Calculated properties

formula	system	functional	TS C···H distance (bond cleavage) [Å]	rigid-slab imaginary frequency at the first-order saddle point, given as a positive number [cm-1]	Bader charge on the adsorbate in the transition state (net) [e]	ΔE_ZPE‡ for the forward reaction [eV]
elementary step CH3CNHCH* + * → CH3CNHC* + H* on Rh(111)	-	rev-vdW-DF2	1.57	797	-0.16	-0.17
surface reaction CHC_ads → C2_ads + H_ads on CoSi2(110), Co/Si termination	-	rev-vdW-DF2	1.61	847	-1.58	-0.15
the reaction CH3CH2CHC* → CH3CHCHC* + H* on Si-terminated NbSi2(10-12)	-	rev-vdW-DF2	1.66	629	-1.67	-0.17
the reaction CH3CHCHC* → CH3CCHC* + H* on Co(0001)	-	rev-vdW-DF2	1.61	838	-0.83	-0.16
surface reaction CH3C(CH2)NH2_ads → CH3C(CH)NH2_ads + H_ads on NiAl(110), Al/Ni termination	-	rev-vdW-DF2	1.73	733	-0.91	-0.16
reaction Mo((CH3)3CN)* → Mo(CH3C(CH2)(CH3)N)* + H* on Si-terminated hexagonal MoSi2(10-11)	-	rev-vdW-DF2	1.40	1208	-1.23	-0.15
the reaction CpH* → (Cp)* + H* on Si-terminated ZrSi2(021) (axes c < a < b)	-	rev-vdW-DF2	1.41	1040	-0.75	-0.18
the reaction CH3CH2C* → CH3CHC* + H* on Si-terminated C54-TiSi2(111)	-	rev-vdW-DF2	1.61	864	-1.84	-0.13
conversion of cyclo[CH2CH2CH2CH2CHCH]* to cyclo[CH2CH2CH2CHCHCH]* + H* over Si-terminated t-WSi2(112) (t = tetragonal)	-	rev-vdW-DF2	1.32	454	-0.60	-0.18
reaction Ir(EtCp)(cod)* → Ir(cyclo[C(CHCH3)CHCHCHCH])(cod)* + H* on Ir(211)	cod: 1,5-cyclooctadiene	rev-vdW-DF2	1.56	735	-0.10	-0.12
the reaction CH2N* → HCN* + H* on Co/Si-terminated CoSi(100)	-	rev-vdW-DF2	1.64	523	-0.39	-0.22
the reaction EtCpH* → (EtCp)* + H* on Si-terminated NiSi2(111)	EtCpH: 1-ethylcyclopentadiene	rev-vdW-DF2	1.50	971	-0.54	-0.19